First-principles data

Formula, Symmetry, Case, Functional, Remark, Result, observed
BaSrRhNiO6, "F-43m, No. 216", -, HSE06 hybrid DFT, -, volume 12.4 Å³ per atom, -
La2NiSb, "Amm2, No. 38", cell parameters taken from Sc2NiSb, DFT-LDA, -, density of states within about 0.2 eV of the Fermi level 0.696 states/eV per atom; mean Fermi velocity 3.844 10⁵ m/s, -
NiB2, "P6_3/mmc, No. 194", -, HSEsol, -, calculated band gap 0.00 eV, -
Ti3Sn2S5Se5, "P3m1, No. 156", -, HSE06+D3(BJ), -, energy of formation -1.03 eV per atom, -
Ga2Te2BrI, "Cm, No. 8", cell parameters taken from Al2Te2BrI, optPBE-vdW, -, calculated band gap 0.90 eV, -
CoNi2In3, "P4/mmm, No. 123", -, HSE06 hybrid DFT, -, volume 15.5 Å³ per atom, -
IrRhCu2, "P4mm, No. 99", -, DFT (PBEsol), -, elastic constant C13 190.6 GPa; elastic constant C33 257.0 GPa; elastic constant C44 142.6 GPa; Drude plasma energy (mean over directions) 4.794 eV; Drude plasma energy (in the basal plane) 4.826 eV; Drude plasma energy (along c) 4.730 eV, -
PbCaF4, "P4/mmm, No. 123", -, DFT-LDA, -, mean electron mass 0.82 electron masses, -
MgTiIrZn, "F-43m, No. 216", -, DFT (PBEsol), -, lowest optical phonon at the zone centre (negative if imaginary) 111.7 cm⁻¹; electron-phonon coupling constant λ 0.520; electrons' mean free path at 300 K 2.867 nm, -
Ba2MgCdZn2Se6, "C2/m, No. 12", "(010) biaxial strain, ε = -1.6%", r2SCAN meta-GGA, without LO-TO splitting, top optical phonon 258 cm⁻¹, -
CsKNaSb, P-3m1, -, HSE06 hybrid DFT, -, lattice constant a 5.700 Å; lattice constant c 11.97 Å; density 3.123 g/cm³; mean distance to the nearest neighbour 3.533 Å; shortest distance from Cs to its first shell of neighbours 3.858 Å; longest distance from Cs to its first shell of neighbours 4.423 Å, -
Ga2BP3, Imm2, -, MACE-MPA-0+D3(BJ) (machine-learned potential), -, shear modulus (Hill average) 44.64 GPa; Young's modulus (Hill average) 114.9 GPa; Poisson's ratio (Hill average) 0.287; Vickers hardness (empirical estimate) 6.740 GPa; longitudinal speed of sound in a polycrystal 6.122 km/s; transverse speed of sound in a polycrystal 3.346 km/s, -
Ti4PAsBiSb, "P2/m, No. 10", "(001) biaxial strain, ε = -3%", DFT (PBEsol), -, volume 18.1 Å³ per atom, -
Si5C2Ge3, "R3m, No. 160", at a pressure of 4 GPa, DFT (PBEsol), -, calculated band gap 0.00 eV, -
Li2NbSbO6, "R-3, No. 148", -, DFT (PBEsol), -, hole mass (harmonic mean over directions) 2.002 m_e; shear modulus (Hill average) 99.90 GPa; Young's modulus (Hill average) 244.7 GPa; elastic constant C11 271.4 GPa; elastic constant C12 54.44 GPa, -
CsLiCdO2, C2/m, -, r2SCAN+D3(BJ)-ATM, doubtful: it includes the strain energy of another functional's geometry, energy of formation -1.50 eV per atom, -
Sn4SiGe5, R3m, at 1 GPa, GFN1-xTB (tight binding), -, volume 27.1 Å³ per atom, -
Au3AlGa2Se6, "C2/m, No. 12", -, r2SCAN meta-GGA, -, volume 23.5 Å³ per atom, -
zinc-blende BP, F-43m, -1% uniaxial strain along [110], HSE06 hybrid DFT, -, calculated band gap 1.85 eV, "unstrained BP (adamantine, F-43m): band gap = 2.0 eV (300 K)"
Lu2BiAsO8, "C2, No. 5", cell parameters taken from Lu2BiSbO8, r2SCAN+rVV10, -, calculated band gap 1.70 eV, -
Cs3RbPd2Te3Se, "P1, No. 1", -, DFT (PBEsol), -, hole mass (harmonic mean over directions) 0.770 m_e; highest zone-centre vibration of the computed cell 209.4 cm⁻¹; energy of mixing from Cs3RbPd2Te4 and Cs3RbPd2Se4 in the C2 structure 7.666 meV/atom, -
Mg2CuAlSe4, "I-42m, No. 121", "(100) biaxial strain, ε = -1.5%", r2SCAN meta-GGA, -, volume 23.6 Å³ per atom, -
Sc4TiVNi6, "C2/m, No. 12", at a pressure of 5 GPa, r2SCAN meta-GGA, -, volume 14.2 Å³ per atom, -
inverse spinel magnesium indium oxide, "Imma, No. 74", -, r2SCAN+D3(BJ)-ATM, -, volume 12.5 Å³ per atom, -